Compound & Space group & Theory & Cohesive energy E_coh from diffusion quantum Monte Carlo [eV atom⁻¹] \\
\hline
AlSi3C3N & #156 & diffusion Monte Carlo on cohesion (with LDA's fixed nodes) & 6.33 \\